| Formula | Space group | Method | Result |
|---|---|---|---|
| Ge6 Mn6 Sr1 | Cmmm | r2SCAN | highest spin moment in any atom-centred sphere 3.62 μB |
| CaAgF6 | P-1 | r2SCAN | highest spin moment in any atom-centred sphere 0.35 μB |
| Cr9 W4 | R-3m | r2SCAN | highest spin moment in any atom-centred sphere 1.99 μB |
| Ge1 In1 V6 | Pm-3 | r2SCAN | highest spin moment in any atom-centred sphere 1.32 μB |
| MnIn6Cl8 | R-3 | r²SCAN+U+rVV10 | highest spin moment in any atom-centred sphere 4.47 μB |
| As1 Sc2 Zr1 | Cmcm | r2SCAN | highest spin moment in any atom-centred sphere 0.28 μB |
| F7 Hg1 Na2 Ni1 | Imma | r²SCAN+U | highest spin moment in any atom-centred sphere 0.91 μB; ΔE (lowest non-altermagnetic order minus lowest altermagnetic order) -0.4 meV per magnetic atom |
| F8 Ge2 V1 | P-1 | r²SCAN+U+rVV10 | highest spin moment in any atom-centred sphere 0.77 μB |
| Ce1 In4 Pd1 | Cmcm | r2SCAN | highest spin moment in any atom-centred sphere 1.05 μB |
| VRhPt6 | P4/mmm | r2SCAN | highest spin moment in any atom-centred sphere 1.42 μB |
| Mn1 Rb1 S3 Sc1 | Cmcm | r2SCAN | highest spin moment in any atom-centred sphere 3.91 μB |
| B4 Fe2 W1 | Immm | r2SCAN | highest spin moment in any atom-centred sphere 1.84 μB |
| ludwigite-type Ni2AlO2(BO3) | - | r²SCAN+U | highest spin moment in any atom-centred sphere 1.69 μB; average spin splitting within 1 eV below the valence band maximum 0.008 eV; splitting between spin-up and spin-down bands averaged over the bottom 1 eV of empty states 0.002 eV; ΔE (lowest non-altermagnetic order minus lowest altermagnetic order) 1.3 meV per magnetic atom |
| Mn2 Pd5 Si1 | Pbam | r2SCAN | highest spin moment in any atom-centred sphere 4.19 μB; ΔE (lowest non-altermagnetic order minus lowest altermagnetic order) -3.9 meV per magnetic atom |
| Co1 La1 Y1 | Cm | r2SCAN | highest spin moment in any atom-centred sphere 1.23 μB |
| Mn1 Sn8 Y4 | Pmm2 | r2SCAN | highest spin moment in any atom-centred sphere 3.64 μB |